Computed values

clean (110) facet of W, reaction HfCpCl3 → Hf(C5H5)Cl2* + Cl* (HfCpCl3 = trichloro(cyclopentadienyl)hafnium) at a full inhibitor layer of butanethiol (bound by BuSH → C4H9* + S* + ½ H2; 2.7 per nm²), less one molecule per cell,, 1.48 nm² slab cell, gas phase at 10 Pa by transition-state theory on optB88-vdW//r2SCAN+rVV10 (remark: not checked against measurements; with estimated vibrations) -> Arrhenius activation energy of the reaction from the adsorbed state (250 °C) 0.37 eV, log10 of the rate constant of the reaction from the adsorbed state in s⁻¹ (250 °C) 9.5, log10 of the reverse rate constant in s⁻¹ (250 °C) 9.1, log10 of the forward rate per site in s⁻¹, ignoring the reverse reaction (250 °C) 4.1
SiOCH model surface of methylated a-SiO2 (2.8 Si-CH3/nm², 1.4 OH/nm²), reaction O-H* + Ta(NMe2)5 → O-Ta(NMe2)4* + HNMe2 (Ta(NMe2)5 = pentakis(dimethylamido)tantalum) at a full inhibitor layer of bis(dimethylamino)dimethylsilane (bound by SiMe2(NMe2)2 + H* → SiC4H12N* + C2H7N; 0.7 per nm²), 1.45 nm² slab cell, gas phase at 10 Pa by transition-state theory on rev-vdW-DF2//r2SCAN+rVV10 (remark: not checked against measurements; from a constrained structure, not a true saddle; one patch of a glass that a learned potential made; the slab may have a lower form; with estimated vibrations) -> Arrhenius activation energy of the reaction from the adsorbed state (250 °C) 1.07 eV, log10 of the rate constant of the reaction from the adsorbed state in s⁻¹ (250 °C) 3.5, log10 of the reverse rate constant in s⁻¹ (250 °C) 4.1, log10 of the reaction probability per collision (250 °C) -10.8
bare Cu(111), reaction RuCp2 → C10H9Ru* + H* (by C-H scission; RuCp2 = bis(cyclopentadienyl)ruthenium) at a full inhibitor layer of pyridine (bound by pyridine → C5H4N* + ½ H2; 4.7 per nm²), less one molecule per cell,, 1.48 nm² cell, gas at 10 Pa by transition-state theory on optB88-vdW//r2SCAN+rVV10 (remark: not checked against measurements; with estimated vibrations) -> Arrhenius activation energy of the reaction from the adsorbed state (250 °C) 1.93 eV, log10 of the rate constant of the reaction from the adsorbed state in s⁻¹ (250 °C) -5.9, log10 of the reverse rate constant in s⁻¹ (250 °C) 6.0, log10 of the reaction probability per collision (250 °C) -15.5
β-Si3N4(0001) with 6.0 OH and 6.0 NH per nm², carrying the product of Mo(CO)6 → Mo(CO)5* + CO, reaction Mo(CO)5* + H2 → Mo(CO)5(H2) (which leaves the surface), 1.50 nm² slab cell, gas phase at 10 Pa by transition-state theory on HSE06-D3(BJ)//r2SCAN+rVV10 (remark: not checked against measurements; the saddle may be that of another motion; the slab has a lower form) -> Arrhenius activation energy of the reaction from the adsorbed state (250 °C) 0.65 eV, log10 of the rate constant of the reaction from the adsorbed state in s⁻¹ (250 °C) 6.4, log10 of the reverse rate constant in s⁻¹ (250 °C) 8.5, log10 of the reaction probability per collision (250 °C) -6.6
a-Ta2O5 (4.7 OH/nm²), reaction [C2H3O2]H* + HfCl4 → [C2H3O2]HfCl3* + HCl at a full inhibitor layer of acetic acid (bound by AcOH + OH* → C2H3O2* + H2O; 3.9 per nm²), 1.27 nm² slab cell, gas phase at 10 Pa by transition-state theory on HSE06-D3(BJ)//r2SCAN+rVV10 (remark: not checked against measurements; an unconfirmed saddle; one patch of a glass that a learned potential made; the slab has a lower form; with estimated vibrations) -> Arrhenius activation energy of the reaction from the adsorbed state (250 °C) 1.46 eV, log10 of the rate constant of the reaction from the adsorbed state in s⁻¹ (250 °C) -1.0, log10 of the reverse rate constant in s⁻¹ (250 °C) 9.2, log10 of the reaction probability per collision (250 °C) 0.0
amorphous WO3 with 4.1 OH per nm² (a model of tungsten's native oxide), reaction Hacac → acac* + H* (by O-H scission; Hacac = acetylacetone (enol)), 1.46 nm² cell, gas at 10 Pa by transition-state theory on r2SCAN+rVV10 (remark: this method missed its lab check on sticking probabilities; from a constrained structure, not a true saddle; one patch of a glass that a learned potential made; with estimated vibrations) -> Arrhenius activation energy of the reaction from the adsorbed state (250 °C) 0.70 eV, log10 of the prefactor of the reaction from the adsorbed state in s⁻¹ (250 °C) 13.0, log10 of the rate constant of the reaction from the adsorbed state in s⁻¹ (250 °C) 6.2, log10 of the reverse rate constant in s⁻¹ (250 °C) 4.2, log10 of the forward rate per site in s⁻¹, ignoring the reverse reaction (250 °C) 1.4
amorphous Al2O3 with 7.2 OH per nm², reaction O-H* + Ti(NMe2)4 → O-Ti(NMe2)3* + HNMe2 (Ti(NMe2)4 = tetrakis(dimethylamido)titanium), 1.11 nm² cell, gas at 10 Pa by transition-state theory on r2SCAN+rVV10 (remark: this method missed its lab check on sticking probabilities; one patch of a glass that a learned potential made; other bonds change too; the slab has a lower form) -> Arrhenius activation energy of the reaction from the adsorbed state (250 °C) 0.22 eV, log10 of the prefactor of the reaction from the adsorbed state in s⁻¹ (250 °C) 11.4, log10 of the rate constant of the reaction from the adsorbed state in s⁻¹ (250 °C) 9.3, log10 of the reverse rate constant in s⁻¹ (250 °C) 11.4, log10 of the reaction probability per collision (250 °C) -0.1
clean (0001) facet of Ru, reaction [C4H7O]* + Ru(PhEt)(Et-chd) → [C4H7O]Ru(PhEt)* + Et-chd (Ru(PhEt)(Et-chd) = (1-ethyl-1,4-cyclohexadiene)(ethylbenzene)ruthenium) at a full inhibitor layer of butanal (bound by butanal → C4H7O* + ½ H2; 3.8 per nm²), 1.57 nm² slab cell, gas phase at 10 Pa by transition-state theory on rev-vdW-DF2//r2SCAN+rVV10 (remark: not checked against measurements; from a constrained structure, not a true saddle; with estimated vibrations) -> Arrhenius activation energy of the reaction from the adsorbed state (250 °C) 2.25 eV, log10 of the rate constant of the reaction from the adsorbed state in s⁻¹ (250 °C) -6.6, log10 of the reaction probability per collision (250 °C) -19.3
bare TiN(100), reaction [C6H6N]* + Zr(NMe2)4 → NMe2* + [C6H6N]Zr(NMe2)3* (Zr(NMe2)4 = tetrakis(dimethylamido)zirconium) at a full inhibitor layer of aniline (bound by aniline → C6H6N* + ½ H2; 4.5 per nm²), less one molecule per cell,, 1.78 nm² cell, gas at 10 Pa by transition-state theory on r2SCAN+rVV10 (remark: not checked against measurements; an unconfirmed saddle; with estimated vibrations) -> Arrhenius activation energy of the reaction from the adsorbed state (250 °C) 1.39 eV, log10 of the prefactor of the reaction from the adsorbed state in s⁻¹ (250 °C) 7.4, log10 of the rate constant of the reaction from the adsorbed state in s⁻¹ (250 °C) -5.9, log10 of the forward rate per site in s⁻¹, ignoring the reverse reaction (250 °C) -14.4
amorphous HfO2 with 6.7 OH per nm², reaction O-H* + MoCl5 → O-MoCl4* + HCl at a full inhibitor layer of ethanol (bound by EtOH + OH* → C2H5O* + H2O; 5.9 per nm²), 1.19 nm² cell, gas at 10 Pa by transition-state theory on HSE06-D3(BJ)//r2SCAN+rVV10 (remark: not checked against measurements; from a constrained structure, not a true saddle; its electronic state is in doubt; one patch of a glass that a learned potential made; with estimated vibrations) -> Arrhenius activation energy of the reaction from the adsorbed state (400 °C) 0.79 eV, log10 of the rate constant of the reaction from the adsorbed state in s⁻¹ (400 °C) 4.8
amorphous Si2N2O slab bearing NH2 (1.7 nm⁻²), OH (3.4 nm⁻²) and NH (3.4 nm⁻²), reaction O-H* + SnCl4 → O-SnCl3* + HCl, 1.18 nm² slab cell, gas phase at 10 Pa by transition-state theory on ωB97M-V//r2SCAN+rVV10 (remark: r2SCAN+rVV10 missed its lab check on sticking probabilities; its edge-sharing tetrahedra may be unusually reactive; one patch of a glass that a learned potential made; the slab has a lower form; with estimated vibrations) -> Arrhenius activation energy of the reaction from the adsorbed state (250 °C) 0.94 eV, log10 of the rate constant of the reaction from the adsorbed state in s⁻¹ (250 °C) 3.5, log10 of the reverse rate constant in s⁻¹ (250 °C) 11.3, log10 of the reaction probability per collision (250 °C) -3.5
native copper oxide modeled as Cu2O(100) with 5.6 bridging OH nm⁻², reaction HfCl4 → HfCl3* + Cl* at a full inhibitor layer of (dimethylamino)trimethylsilane (bound by SiMe3(NMe2) + H* → SiC3H9* + C2H7N; 2.8 per nm²), 1.43 nm² slab cell, gas phase at 10 Pa by transition-state theory on r2SCAN+rVV10 (remark: not checked against measurements; with estimated vibrations) -> Arrhenius activation energy of the reaction from the adsorbed state (250 °C) 0.86 eV, log10 of the prefactor of the reaction from the adsorbed state in s⁻¹ (250 °C) 11.0, log10 of the rate constant of the reaction from the adsorbed state in s⁻¹ (250 °C) 2.7, log10 of the reaction probability per collision (250 °C) -11.5
Si(100)-(2×1), with one H on each dimer atom, carrying the product of Si-H* + MoCl5 → Si-MoCl4* + HCl, reaction MoCl4* + H2 → MoHCl3* + HCl, 1.18 nm² slab cell, gas phase at 10 Pa by transition-state theory on optB88-vdW//r2SCAN+rVV10 (remark: not checked against measurements) -> Arrhenius activation energy of the reaction from the adsorbed state (250 °C) 0.89 eV, log10 of the rate constant of the reaction from the adsorbed state in s⁻¹ (250 °C) 0.6, log10 of the reverse rate constant in s⁻¹ (250 °C) 10.6, Arrhenius activation energy of desorption of the gaseous product (250 °C) 0.17 eV, log10 of the rate constant of desorption of the gaseous product in s⁻¹ (250 °C) 12.2, log10 of the reaction probability per collision (250 °C) -11.5
OH-terminated a-MoO3 (4.1 OH/nm²) as a model for molybdenum native oxide, reaction O-H* + Hf(NMe2)4 → O-Hf(NMe2)3* + HNMe2 (Hf(NMe2)4 = tetrakis(dimethylamido)hafnium) at a full inhibitor layer of aniline (bound by aniline + OH* → C6H6N* + H2O; 2.7 per nm²), less one molecule per cell,, 1.46 nm² slab cell, gas phase at 10 Pa by transition-state theory on optB88-vdW//r2SCAN+rVV10 (remark: not checked against measurements; from a constrained structure, not a true saddle; one patch of a glass that a learned potential made; the true top may be higher; with estimated vibrations) -> Arrhenius activation energy of the reaction from the adsorbed state (250 °C) 0.41 eV, log10 of the rate constant of the reaction from the adsorbed state in s⁻¹ (250 °C) 9.1, log10 of the reverse rate constant in s⁻¹ (250 °C) -0.6, log10 of the reaction probability per collision (250 °C) 0.0
bare Pt(111), reaction RuCpEt(CO)2 → C9H9O2Ru* + H* (by C-H scission; RuCpEt(CO)2 = dicarbonyl(cyclopentadienyl)(ethyl)ruthenium), 1.07 nm² cell, gas at 10 Pa by transition-state theory on optB88-vdW//r2SCAN+rVV10 (remark: r2SCAN+rVV10 missed its lab check on sticking probabilities; its electronic state is in doubt; with estimated vibrations) -> Arrhenius activation energy of the reaction from the adsorbed state (250 °C) 0.61 eV, log10 of the rate constant of the reaction from the adsorbed state in s⁻¹ (250 °C) 6.6, log10 of the reverse rate constant in s⁻¹ (250 °C) 7.7, log10 of the reaction probability per collision (250 °C) 0.0
wurtzite-type CoO(0001) surface with a bridging OH coverage of 5.7 nm⁻² (model of the native oxide of Co), reaction C6H6N* + H2O → aniline + OH* at a full inhibitor layer of aniline (bound by aniline + OH* → C6H6N* + H2O; 3.6 per nm²), 1.40 nm² slab cell, gas phase at 10 Pa by transition-state theory on HSE06-D3(BJ)//r2SCAN+rVV10 (remark: r2SCAN+rVV10 missed its lab check on layers' densities and losses; includes a rearrangement of the surface) -> Arrhenius activation energy of the reaction from the adsorbed state (250 °C) 0.30 eV, log10 of the rate constant of the reaction from the adsorbed state in s⁻¹ (250 °C) 10.1
a-TiO2 (4.1 OH/nm²), reaction MoCl5 → MoCl4* + Cl* (with one of the surface's O pulled off it and onto the Mo), 1.46 nm² slab cell, gas phase at 10 Pa by transition-state theory on HSE06-D3(BJ)//r2SCAN+rVV10 (remark: r2SCAN+rVV10 missed its lab check on sticking probabilities; a higher saddle may lie on the way; includes a surface proton's move; one patch of a glass that a learned potential made; other bonds change too) -> Arrhenius activation energy of the reaction from the adsorbed state (250 °C) 0.06 eV, log10 of the rate constant of the reaction from the adsorbed state in s⁻¹ (250 °C) 12.1, log10 of the forward rate per site in s⁻¹, ignoring the reverse reaction (250 °C) 4.1
clean (0001) facet of Co, reaction Ru(tmm)(CO)3 → C7H5O3Ru* + H* (by C-H scission; Ru(tmm)(CO)3 = tricarbonyl(trimethylenemethane)ruthenium), 0.84 nm² slab cell, gas phase at 10 Pa by transition-state theory on r2SCAN+rVV10 (remark: this method missed its lab check on sticking probabilities; the adsorbed molecule has a nearly broken bond; with estimated vibrations) -> Arrhenius activation energy of the reaction from the adsorbed state (250 °C) 0.50 eV, log10 of the prefactor of the reaction from the adsorbed state in s⁻¹ (250 °C) 13.3, log10 of the rate constant of the reaction from the adsorbed state in s⁻¹ (250 °C) 8.4
clean (110) facet of Mo, reaction [C2H5S]* + MoCl5 → Cl* + [C2H5S]MoCl4 at a full inhibitor layer of ethanethiol (bound by EtSH → C2H5S* + ½ H2; 5.9 per nm²), 1.54 nm² slab cell, gas phase at 10 Pa by transition-state theory on optB88-vdW//r2SCAN+rVV10 (remark: not checked against measurements; each molecule is taken to wait as the bound ion; from a constrained structure, not a true saddle; the adsorbed precursor is ionized, so this holds only at about one per cell; the products lie above the transition state; the top may be a constrained point on the way into the layer; with estimated vibrations) -> Arrhenius activation energy of the reaction from the adsorbed state (400 °C) 1.63 eV, log10 of the rate constant of the reaction from the adsorbed state in s⁻¹ (400 °C) 0.2
hydroxylated m-ZrO2(-111) with 4.5 bridging OH/nm², reaction O-H* + Mo(PhEt)2 → O-Mo(PhEt)(PhEt·H)* (Mo(PhEt)2 = bis(ethylbenzene)molybdenum), 1.33 nm² slab cell, gas phase at 10 Pa by transition-state theory on optB88-vdW//r2SCAN+rVV10 (remark: r2SCAN+rVV10 missed its lab check on sticking probabilities; a lower path may exist; with estimated vibrations) -> Arrhenius activation energy of the reaction from the adsorbed state (250 °C) 1.15 eV, log10 of the rate constant of the reaction from the adsorbed state in s⁻¹ (250 °C) 2.0, log10 of the reverse rate constant in s⁻¹ (250 °C) 5.6, log10 of the forward rate per site in s⁻¹, ignoring the reverse reaction (250 °C) -1.5